Calculated properties

BaCaZnTe3 in Cmcm was studied in DFT-PBEsol, where its mean atomic volume equals 32 A^3/atom.

Within r²SCAN+SOC, FrCdCl3 in No. 221 is found to have a formation energy of -1.8 eV/atom.

Within SCAN, Ca2MgSe3 in No. 164 is found to have a calculated electronic band gap of 2.7 eV.

SrAs3 (strontium triarsenide) in No. 12 was studied in DFT-PBEsol, where its formation energy equals -0.6 eV/atom.

Pt2Cu5Ni in No. 139 was studied in MACE-MPA-0 (machine-learned potential), where its formation energy equals -0.1 eV/atom.

Within DFT-HSE06, BeCd3Te2Se2 in Cmm2 is found to have a density of 5.536 g cm⁻³, an average nearest-neighbor distance of 2.486 Å, a cell parameter a of 8.578 Å, a cell parameter along the b axis of 8.723 Å, a cell parameter along the c axis of 6.089 Å and a mean nearest-neighbor distance dNN(Se) of 2.283 Å.

Within r²SCAN+D3(BJ), Li2ReCl6 in No. 148 (remark: doubtful) is found to have a hole eff. mass (directional harmonic avg.) of 2.224 m₀.

LaReSi2 in Cmcm was studied in SevenNet-0 (machine-learned potential) (remark: without LO-TO splitting), where its ω_max(Γ) equals 310 cm^-1.

Within DFT (LDA), MoP2 in C2/m (on the lattice of NbP2) is found to have a D(E) averaged from about 0.2 eV below to about 0.2 eV above EF of 0.337 states/eV per atom.

Within SCAN+rVV10, TiSi3C4 in No. 160 is found to have a hole eff. mass (directional harmonic avg.) of 0.699 m₀.

Pb2Hg4Se3S3 in No. 1 was studied in PET-OMAD-S (machine-learned potential), where its shear modulus (VRH average) equals 7.31 GPa, its isotropic Young's modulus in the Voigt–Reuss–Hill (VRH) scheme equals 20.15 GPa, its Voigt-Reuss-Hill Poisson ratio ν_VRH equals 0.378, its longitudinal wave velocity of the polycrystalline aggregate equals 2.247 km s⁻¹, its aggregate shear-wave velocity VS equals 0.994 km s⁻¹ and its Debye temperature from elastic constants equals 108.7 K.

Within DFT-r2SCAN, CuAl in No. 99 is found to have a density of 5.684 g cm⁻³, an average nearest-neighbor distance of 2.548 Å, a cell parameter a of 2.825 Å, a cell parameter along the c axis of 13.26 Å and a mean distance d_avg of the 12 nearest atoms from the Cu site of 2.641 Å. In experiments on CuAl (η, C2/m), the density is 5.31 g/cm³.